Calculated properties

Mg2CuTeO6 (P1), neutral oxygen monovacancy (VO) (site 5 of 6), 30-atom cell, from the pure elements by MACE-MPA-0 (machine-learned potential) → formation energy E_f 2.83 eV